Relaxed structures from a DFT study of N on O's site near the interface of Al2O3 on Al0.25Ga0.75N(0001)

They can include metastable forms and reference structures, such as a clean host or a free molecule. Learned potentials proposed many of the starting structures, and made any amorphous part.

A periodic cell (Al142Ga112H8N151O157, net moment 1 μB), relaxed in HSE06:
570
Lattice="11.037 11.47 0 -11.92 11.47 0 -0.3357 -0.4538 23.5157" pbc="T T T"
N -8.432 12.357 0.018
N -6.346 14.651 0.047
N 2.528 3.999 0.122
N -0.531 4.793 0.12
N -3.639 5.494 0.078
N 0.79 10.074 0.094
N 3.06 12.37 0.056
N 5.138 14.652 0.061
N 2.086 15.473 0.124
N -0.971 16.264 0.119
N -4.081 16.966 0.073
N 0.357 21.562 0.067
N 0.355 1.682 0.208
N 4.705 6.294 0.208
N -4.563 8.594 0.193
N 6.913 8.596 0.191
N -0.084 13.15 0.215
N -3.197 13.868 0.158
N 8.281 13.868 0.163
N 4.265 17.763 0.214
N 1.728 7.079 0.29
N -1.446 7.836 0.339
N -7.536 9.331 0.258
N 3.937 9.334 0.254
N -2.369 10.922 0.332
N 9.111 10.922 0.332
N -5.389 11.635 0.325
N 6.091 11.637 0.331
N 1.289 18.554 0.287
N -1.884 19.315 0.33
Al -6.75 12.93 0.731
Ga -9.739 13.649 0.727
Ga 1.74 13.657 0.741
Ga -4.575 15.19 0.69
Ga 6.906 15.19 0.698
Ga -1.004 3.005 0.757
Ga 1.219 5.251 0.81
Ga -1.912 5.994 0.817
Ga -4.943 6.764 0.786
Ga -8.917 10.626 0.762
Ga 2.557 10.627 0.767
Ga -0.529 11.336 0.818
Al 4.739 12.937 0.755
Ga -1.447 14.477 0.759
Ga -7.603 15.936 0.769
Ga 3.878 15.936 0.775
Ga 0.777 16.727 0.809
Ga -2.352 17.47 0.81
Ga -5.386 18.235 0.782
Ga -0.967 22.81 0.811
Al 3.48 7.576 0.85
Ga 0.345 8.341 0.874
Ga -2.817 9.093 0.905
Ga 8.661 9.094 0.901
Al -5.819 9.837 0.866
Al 5.657 9.838 0.865
Al -3.641 12.189 0.887
Al 7.84 12.188 0.889
Al 3.041 19.046 0.853
Ga -0.091 19.824 0.856
N -0.968 2.97 2.711
N 4.309 4.492 2.729
N -4.962 6.799 2.742
N 6.516 6.8 2.738
N 3.392 7.562 2.738
N -8.933 10.67 2.724
N 2.544 10.67 2.729
N -6.755 12.865 2.676
N 4.728 12.867 2.692
N -9.772 13.64 2.703
N 1.706 13.643 2.712
N -1.41 14.441 2.712
N -4.528 15.197 2.691
N 6.952 15.197 2.698
N 3.868 15.962 2.735
N 2.951 19.033 2.74
N 1.234 5.301 2.763
N -1.872 6.011 2.772
N 0.385 8.303 2.81
N -2.76 9.091 2.821
N 8.718 9.091 2.818
N -5.825 9.892 2.752
N 5.652 9.892 2.752
N -0.537 11.372 2.76
N 10.943 11.371 2.754
N -3.684 12.154 2.765
N 7.796 12.153 2.767
N 0.792 16.774 2.763
N -2.314 17.484 2.766
N -0.055 19.779 2.797
Ga 2.545 3.975 3.347
Ga -7.617 9.368 3.35
Al -5.424 11.654 3.34
Al 6.058 11.653 3.345
Al -8.483 12.402 3.338
Al 2.996 12.402 3.343
Ga -6.287 14.665 3.321
Ga 5.193 14.668 3.329
Ga 0.361 1.698 3.356
Ga -0.534 4.746 3.385
Ga -3.653 5.503 3.363
Ga 4.747 6.285 3.353
Al 1.677 7.042 3.381
Ga -1.419 7.804 3.39
Ga -4.532 8.58 3.408
Ga 6.946 8.579 3.406
Ga 3.861 9.368 3.351
Ga 0.803 10.116 3.403
Ga -2.322 10.89 3.397
Ga 9.159 10.889 3.395
Ga -0.083 13.169 3.36
Ga -3.192 13.947 3.356
Ga 8.289 13.946 3.358
Ga 2.102 15.449 3.352
Ga -0.976 16.219 3.383
Ga -4.094 16.974 3.358
Ga 4.305 17.756 3.356
Al 1.234 18.516 3.377
Ga -1.858 19.277 3.383
Ga 0.362 21.587 3.399
N -5.402 11.649 5.242
N 6.078 11.648 5.246
N 0.31 1.722 5.315
N -2.698 2.476 5.318
N 2.541 3.976 5.3
N -0.554 4.706 5.345
N -3.671 5.544 5.316
N -6.688 6.316 5.314
N 4.791 6.315 5.311
N 1.663 7.034 5.279
N -1.448 7.837 5.34
N -7.643 9.388 5.301
N 3.836 9.387 5.302
N -10.656 10.127 5.345
N 0.822 10.127 5.348
N -2.31 10.839 5.35
N 9.17 10.838 5.348
N -8.519 12.367 5.256
N 2.959 12.368 5.26
N -0.133 13.192 5.318
N -3.141 13.947 5.315
N -6.279 14.684 5.28
N 5.2 14.686 5.286
N 2.099 15.448 5.303
N -0.996 16.177 5.343
N -4.112 17.014 5.312
N 1.22 18.506 5.276
N -1.888 19.308 5.335
N -4.494 8.563 5.359
N 6.985 8.562 5.358
Ga 2.094 2.192 5.945
Al -0.977 2.957 5.948
Ga -4.066 3.733 5.919
Ga 4.317 4.506 5.89
Ga -1.877 6.025 5.924
Al -4.951 6.807 5.911
Al 6.527 6.806 5.909
Ga -8.053 7.583 5.916
Ga 3.427 7.582 5.916
Ga 0.344 8.326 5.937
Al -2.748 9.086 5.933
Al 8.732 9.085 5.931
Ga -5.85 9.869 5.914
Ga 5.629 9.868 5.915
Al -8.93 10.633 5.925
Al 2.548 10.632 5.926
Ga 7.842 12.15 5.926
Ga -3.638 12.151 5.925
Ga -6.748 12.9 5.9
Ga 4.732 12.899 5.902
Ga 1.652 13.663 5.947
Al -1.42 14.429 5.948
Ga -4.509 15.204 5.917
Ga 3.875 15.978 5.893
Ga -2.319 17.497 5.921
Ga -0.097 19.798 5.937
Ga -0.092 -0.081 5.963
Ga 1.221 5.252 5.952
Ga -0.534 11.389 5.964
Ga 0.778 16.725 5.951
N 4.269 4.497 7.832
N -4.946 6.808 7.799
N 6.532 6.808 7.798
N -2.727 9.1 7.829
N 8.752 9.1 7.828
N -8.913 10.609 7.825
N 2.566 10.608 7.826
N 3.827 15.967 7.834
N -0.058 -0.05 7.92
N 2.058 2.228 7.923
N -0.98 2.905 7.859
N -4.041 3.701 7.872
N 1.251 5.226 7.928
N -1.861 6.012 7.865
N -8.048 7.624 7.869
N 3.432 7.623 7.869
N 0.348 8.316 7.886
N -5.895 9.878 7.862
N 5.585 9.877 7.862
N -0.5 11.42 7.921
N -3.637 12.177 7.884
N 7.843 12.176 7.885
N -6.761 12.917 7.852
N 4.717 12.916 7.853
N 1.615 13.699 7.925
N -1.423 14.377 7.859
N -4.484 15.172 7.87
N 0.808 16.698 7.928
N -2.303 17.483 7.863
N -0.094 19.787 7.886
Ga -6.721 6.301 8.413
Ga 4.758 6.299 8.413
Ga -4.518 8.619 8.438
Ga 6.961 8.619 8.437
Ga -6.294 14.706 8.438
Ga 5.185 14.706 8.437
Al 0.331 1.69 8.542
Al -2.73 2.45 8.458
Al 2.572 3.97 8.478
Ga -0.572 4.719 8.503
Ga -3.638 5.524 8.466
Ga 1.679 7.054 8.505
Ga -1.421 7.794 8.504
Al -7.623 9.38 8.468
Al 3.856 9.38 8.467
Ga -10.67 10.096 8.535
Ga 0.809 10.095 8.534
Ga -2.285 10.887 8.499
Ga 9.195 10.887 8.499
Ga -5.421 11.664 8.5
Ga 6.059 11.664 8.501
Ga -8.525 12.393 8.509
Ga 2.954 12.393 8.508
Al -0.113 13.161 8.542
Al -3.173 13.921 8.458
Al 2.13 15.442 8.478
Ga -1.014 16.19 8.504
Ga -4.08 16.994 8.466
Ga 1.237 18.525 8.506
Ga -1.863 19.265 8.504
N -2.7 2.472 10.341
N -6.709 6.281 10.332
N 4.77 6.279 10.334
N -3.144 13.942 10.341
N 2.654 3.98 10.389
N -3.667 5.538 10.415
N -4.54 8.699 10.372
N 6.939 8.7 10.371
N -7.625 9.415 10.365
N 3.855 9.415 10.364
N -2.264 10.884 10.445
N 9.216 10.885 10.447
N -6.316 14.741 10.374
N 5.163 14.741 10.373
N 2.211 15.452 10.389
N -4.109 17.008 10.415
N 0.305 1.683 10.493
N -0.602 4.7 10.474
N 1.695 7.029 10.479
N -1.416 7.761 10.451
N -10.627 10.045 10.501
N 0.851 10.044 10.499
N -5.459 11.677 10.462
N 6.021 11.679 10.463
N -8.552 12.363 10.479
N 2.926 12.363 10.478
N -0.138 13.154 10.493
N -1.045 16.171 10.475
N 1.253 18.5 10.48
N -1.858 19.231 10.451
Ga -4.073 3.717 10.913
Ga 1.235 5.2 10.886
Ga -4.516 15.188 10.915
Ga 0.792 16.672 10.888
Al -1.019 2.934 11.038
Al 4.384 4.562 10.985
Ga -4.974 6.867 10.957
Ga 6.505 6.869 10.957
Ga -7.982 7.599 10.97
Ga 3.497 7.599 10.968
Ga -2.731 9.108 10.998
Ga 8.748 9.109 10.998
Al -5.884 9.909 10.985
Al 5.595 9.91 10.985
Ga -6.796 12.985 11.026
Ga 4.682 12.985 11.024
Al -1.463 14.404 11.039
Al 3.943 16.034 10.981
Ga 2.086 2.232 11.065
Ga 0.341 8.256 11.141
Al -8.924 10.603 11.11
Al 2.554 10.602 11.106
Ga -3.638 12.159 11.053
Ga 7.842 12.161 11.053
Ga 1.643 13.702 11.062
Ga -0.101 19.727 11.143
Ga -1.939 6.011 11.168
Ga -11.977 11.288 11.181
Ga -0.5 11.287 11.178
Ga -2.382 17.483 11.17
H -3.6 12.186 12.592
H 7.882 12.192 12.593
O 1.159 4.988 12.715
O -4.872 7.347 12.722
O 6.606 7.352 12.722
O -6.144 9.906 12.726
O 5.334 9.911 12.724
O -4.585 14.838 12.748
O 6.895 14.834 12.746
O 4.301 16.234 12.744
O 0.712 16.464 12.718
O -7.596 7.479 12.771
O 3.884 7.481 12.769
O -2.404 8.957 12.82
O -7.181 13.492 12.845
O 4.297 13.493 12.844
O -7.182 16.231 12.751
O -2.845 20.432 12.82
O -1.071 2.975 12.864
O -8.884 10.788 12.907
O 2.591 10.787 12.903
O -1.516 14.45 12.865
O 1.879 2.428 12.988
O -2.471 6.11 13.001
O 0.239 7.871 13.043
O -0.24 10.725 12.982
O 1.437 13.902 12.984
O -2.916 17.585 13.005
O -0.204 19.347 13.046
O -0.678 22.199 12.988
Al -3.313 7.643 13.556
Al -6.228 14.853 13.627
Al 5.252 14.855 13.621
Al -3.756 19.121 13.556
Al -2.719 2.844 13.74
Al 0.512 3.563 13.665
Al -6.15 8.291 13.691
Al 5.328 8.297 13.689
Al -3.165 14.322 13.747
Al 0.07 15.033 13.658
Al 4 6.042 13.793
Al 0.839 6.368 13.779
Al -7.31 10.732 13.831
Al 4.166 10.738 13.83
Al 3.556 17.507 13.794
Al 0.395 17.844 13.784
Al -0.898 9.193 13.939
Al -1.339 20.667 13.942
Al -8.593 13.629 13.983
Al 2.885 13.635 13.98
Al -10.336 11.153 14.19
Al 1.141 11.152 14.181
O -0.361 5.348 14.589
O 2.415 6.164 14.641
O -3.229 12.748 14.613
O 8.254 12.749 14.621
O -0.809 16.835 14.597
O 1.971 17.642 14.645
O -4.507 8.56 14.75
Al -2.142 5.7 14.788
O 6.972 8.563 14.752
O -6.371 11.869 14.814
O 5.111 11.87 14.812
O -7.764 14.992 14.848
O 3.708 15.011 14.833
Al -2.589 17.178 14.794
O -6.37 6.777 14.911
O 5.109 6.782 14.912
O -7.227 9.305 14.865
O 4.248 9.306 14.858
O -2.456 3.951 15.04
O -1.884 7.597 14.983
O -8.815 12.156 14.994
O 2.667 12.156 14.985
O -2.894 15.427 15.049
O -2.328 19.074 14.988
O 0.446 0.797 15.068
O 0.746 9.644 15.112
O -1.994 10.195 15.11
O 9.486 10.195 15.112
O 0.002 12.271 15.051
O -5.222 14.381 15.082
O 6.248 14.381 15.082
O 0.309 21.117 15.123
Al -1.749 11.918 15.249
Al 9.731 11.917 15.26
O 0.845 3.349 15.399
Al -4.87 12.553 15.43
Al 6.61 12.554 15.433
O 0.401 14.829 15.39
O -3.951 5.853 15.526
O -4.397 17.322 15.535
Al -3.463 9.539 15.833
Al 8.017 9.54 15.835
Al -4.964 7.238 16.003
Al 6.514 7.241 16.007
Al -3.971 4.138 16.174
Al -4.415 15.609 16.183
Al -0.115 4.737 16.324
Al -0.559 16.218 16.325
Al 2.364 6.34 16.411
O -4.199 11.007 16.402
O 7.283 11.008 16.402
Al -7.401 12.221 16.353
Al 4.082 12.221 16.351
Al 1.919 17.82 16.415
Al 4.033 9.024 16.545
Al 0.109 13.409 16.537
Al 0.554 1.929 16.558
Al -7.445 9.028 16.554
Al -7.563 15.324 16.59
Al 3.919 15.339 16.574
O -8.96 8.101 16.728
O 2.52 8.092 16.716
O -1.164 1.285 16.78
O -1.726 5.677 16.804
Al 0.987 9.086 16.753
O -1.61 12.774 16.759
O -2.171 17.163 16.819
Al 0.548 20.576 16.772
O 0.747 6.139 16.858
Al -1.84 7.456 16.905
O 0.304 17.615 16.866
Al -2.275 18.942 16.909
O -3.49 8.173 16.976
O -5.762 12.8 17.03
O 5.721 12.798 17.033
O -3.932 19.645 16.98
O -8.097 13.731 17.14
O 3.394 13.744 17.117
O -6.166 7.945 17.22
O 5.309 7.945 17.224
O -5.987 15.883 17.234
O 5.495 15.895 17.221
O 3.272 5.109 17.288
O -0.674 8.757 17.288
O -7.522 10.659 17.298
O 3.961 10.652 17.284
O 2.832 16.585 17.285
O -1.114 20.245 17.302
O -0.201 3.411 17.554
O -0.641 14.889 17.55
O -2.986 3.7 17.663
O -3.425 15.176 17.668
Al 6.731 11.748 17.925
Al -4.751 11.751 17.923
Al -2.302 13.86 17.946
Al -1.865 2.383 17.953
O -10.41 12.798 18.003
O 1.081 12.808 17.956
O 1.553 9.794 18.335
O -9.916 9.803 18.362
Al -2.398 5.238 18.557
O -3.427 12.573 18.638
O 8.05 12.57 18.648
Al -2.839 16.715 18.56
O -1.767 7.083 18.845
Al -8.652 13.706 18.819
Al 2.846 13.711 18.796
Al -6.414 7.586 18.942
Al 5.053 7.592 18.947
Al -1.191 9.231 18.949
O -2.195 18.582 18.863
Al 1.078 11.395 19.038
Al 5.449 16.021 19.039
Al -1.64 20.681 18.976
O -5.574 10.706 19.086
O 5.905 10.702 19.086
O -0.65 10.95 19.099
Al -10.399 11.384 19.102
Al -6.035 16.021 19.054
O 2.106 3.593 19.219
Al 2.918 5.226 19.245
O -2.791 10.01 19.242
O 8.684 10.015 19.223
Al -7.395 10.569 19.213
Al 4.085 10.582 19.202
O 1.672 15.057 19.217
Al 2.487 16.691 19.243
O -1.076 22.394 19.187
Al 0.277 3.359 19.337
O 4.641 5.925 19.304
O -7.74 8.732 19.263
O 3.729 8.743 19.27
Al -0.16 14.837 19.332
O 4.208 17.392 19.299
O 1.674 6.568 19.356
O 2.996 12.012 19.423
O 1.24 18.033 19.358
O -0.926 2.062 19.483
O -0.838 4.833 19.504
Al 1.924 8.376 19.519
O -8.523 11.994 19.472
O -1.363 13.537 19.477
O -7.133 14.666 19.536
O 4.352 14.675 19.527
O -1.276 16.312 19.501
Al 1.499 19.837 19.527
O -3.954 5.11 19.578
Al -2.078 11.867 19.559
Al 9.402 11.861 19.57
O -4.394 16.589 19.579
Al -0.201 6.57 19.688
Al -4.374 9.604 19.734
Al 7.107 9.601 19.729
Al -0.629 18.044 19.696
O -4.995 8.017 19.815
O 6.479 8.016 19.815
O 0.091 8.421 19.946
O -0.327 19.897 19.958
O -10.338 11.122 21.02
N 1.143 11.103 20.999
O 0.542 3.523 21.222
O 3.035 5.042 21.177
O -7.5 10.528 21.191
O 3.963 10.545 21.198
O -5.209 13.475 21.23
O 6.268 13.476 21.233
O 0.105 14.998 21.219
O 2.598 16.516 21.176
O -9.437 8.587 21.347
O 2.029 8.594 21.34
O -2.628 11.994 21.291
O 8.841 11.996 21.295
O -8.518 13.672 21.429
O 2.983 13.692 21.443
Al -6.7 14.328 21.421
Al 4.787 14.339 21.419
O -6.137 16.154 21.427
O 5.341 16.153 21.439
O -2.552 3.764 21.485
Al -3.899 5.038 21.519
O -0.679 6.285 21.458
O -4.257 9.675 21.504
O 7.227 9.673 21.5
Al -8.741 11.844 21.549
O -2.991 15.236 21.481
Al -4.338 16.515 21.517
O -1.115 17.756 21.46
O -3.48 6.836 21.612
O -6.667 7.558 21.605
O 4.805 7.564 21.603
O -1.475 9.175 21.648
Al 2.77 11.887 21.608
O -3.914 18.313 21.611
O -1.904 20.665 21.629
Al 0.028 20.988 21.632
Al -0.893 4.46 21.714
Al 0.43 9.462 21.665
Al -1.332 15.933 21.714
Al 2.235 3.555 21.752
Al -4.868 7.991 21.762
Al 6.611 7.993 21.76
Al -3.593 13.508 21.779
Al 7.884 13.507 21.783
Al 1.797 15.033 21.754
Al 4.457 5.816 21.855
Al -7.817 8.923 21.906
Al 3.653 8.931 21.901
Al 4.018 17.284 21.863
Al -1.872 7.442 22.029
Al -2.742 10.39 22.028
Al 8.739 10.392 22.028
Al -2.302 18.928 22.018
H 0.012 1.207 22.704
H -0.434 12.685 22.711
H 1.356 6.647 22.787
H -5.695 11.16 22.817
H 5.781 11.17 22.823
H 0.924 18.124 22.784
